{"formula": "monoclinic Sn2Si3C2Ge3", "sg": "#5", "case": "Fe(Sn) defect, 1 in 6", "xc": "PBEsol", "substitution energy [eV]": 0.6}
{"formula": "monoclinic Zr2Hf2N3", "sg": "#8", "case": "S(N) defect (site 3 of 6), 1 in 18", "xc": "PBEsol", "remark": "doubtful", "substitution energy [eV]": 2.0}
{"formula": "monoclinic PbLaO2Cl", "sg": "#11", "case": "Ba(La) defect, 1 in 6", "xc": "HSE06", "remark": "doubtful: it includes the strain energy of another functional's geometry", "substitution energy [eV]": 3.8}
{"formula": "hexagonal Ru2B3", "sg": "#194", "case": "O(B) defect (6-fold site), 1 in 24", "xc": "r²SCAN", "substitution energy [eV]": 2.2}
{"formula": "α-lead dioxide", "case": "Se(Pb) defect, 1 in 8", "xc": "HSE06", "remark": "doubtful: it includes the strain energy of another functional's geometry", "substitution energy [eV]": 1.5}
{"formula": "hexagonal GaYO3", "sg": "#185", "case": "S(O) defect (site 3 of 4), 1 in 18", "xc": "SevenNet-l3i5 (machine-learned potential)", "substitution energy [eV]": 3.3}
{"formula": "Ba5Nb4O15", "sg": "P-3m1", "case": "Bi substituting for Nb (6-fold site), 1 in 4", "xc": "SevenNet-l3i5 (machine-learned potential)", "substitution energy [eV]": 6.8}
{"formula": "monoclinic Pb4Mg3S3Se4", "sg": "#8", "case": "As(Se) defect (site 4 of 4), 1 in 12", "xc": "HSE06", "substitution energy [eV]": 1.9}
{"formula": "SrBiO2Br", "sg": "P21/m", "case": "Sb substituting for Bi, 1 in 6", "xc": "PBEsol", "substitution energy [eV]": -0.3}
{"formula": "orthorhombic Ga2PdPtLa", "sg": "#67", "case": "Ag(Pt) defect, 1 in 6", "xc": "optB88-vdW", "remark": "doubtful: it includes the strain energy of another functional's geometry", "substitution energy [eV]": 1.8}
{"formula": "tetragonal Zn4Cu4Au", "sg": "#139", "case": "Ag(Zn) defect, 1 in 12", "xc": "r²SCAN", "remark": "doubtful", "substitution energy [eV]": 0.4}
{"formula": "hexagonal lanthanum yttrium oxide (LaYO3)", "sg": "#187", "case": "Cl(O) defect, 1 in 18", "xc": "r2SCAN+D3(BJ)", "substitution energy [eV]": 3.1}
{"formula": "Zr3Ti3GaSb2", "sg": "P-62m", "case": "Pb substituting for Sb, 1 in 6", "xc": "MS0", "remark": "doubtful: it includes the strain energy of another functional's geometry", "substitution energy [eV]": 1.3}
{"formula": "rhombohedral AuNb2C", "sg": "#166", "case": "Cu(Au) defect, 1 in 7", "xc": "MACE-MPA-0 (machine-learned potential)", "substitution energy [eV]": 0.7}
{"formula": "rhombohedral Ga4HgSb4Te", "sg": "#160", "case": "Sn(Sb) defect (site 3 of 4), 1 in 16", "xc": "SevenNet-l3i5 (machine-learned potential)", "substitution energy [eV]": 0.2}
{"formula": "cubic Zn2Ta3N", "sg": "#213", "case": "Zr(Ta) defect, 1 in 12", "xc": "r2SCAN+SOC", "substitution energy [eV]": -0.2}
{"formula": "Ti8SiC3", "sg": "R-3m", "case": "Hf substituting for Ti (3-fold site), 1 in 16", "xc": "PBEsol", "substitution energy [eV]": -0.4}
{"formula": "scheelite SrWO4", "sg": "I41/a", "case": "Te substituting for W, 1 in 10", "xc": "r²SCAN", "remark": "doubtful: two programs disagree under PBEsol", "substitution energy [eV]": 5.8}
{"formula": "hexagonal LiO", "sg": "P63/mmc", "case": "Bi substituting for Li (site 2 of 2), 1 in 16", "xc": "LDA", "substitution energy [eV]": 0.8}
{"formula": "tetragonal Cu2AgNi", "sg": "#123", "case": "Fe(Ni) defect, 1 in 8", "xc": "PET-OMat-S (machine-learned potential)", "substitution energy [eV]": 0.4}
{"formula": "CaZrSi2O7", "sg": "C2", "case": "Ge substituting for Si, 1 in 6", "xc": "r²SCAN", "remark": "doubtful: the cell isn't fully relaxed", "substitution energy [eV]": 3.7}
{"formula": "orthorhombic GaZn3Pt4Sr2", "sg": "#21", "case": "Al(Zn) defect (4-fold site), 1 in 9", "xc": "r2SCAN+SOC", "remark": "doubtful: it includes the strain energy of another functional's geometry", "substitution energy [eV]": -0.8}
{"formula": "orthorhombic rubidium triiodide (RbI3)", "sg": "#62", "case": "Ca(Rb) defect, 1 in 8", "xc": "PBEsol", "substitution energy [eV]": -0.6}
{"formula": "hexagonal Pt3Ir3V2", "sg": "#187", "case": "Mo(V) defect (site 2 of 2), 1 in 6", "xc": "vdW-DF-C09", "remark": "doubtful: it includes the strain energy of another functional's geometry", "substitution energy [eV]": 0.8}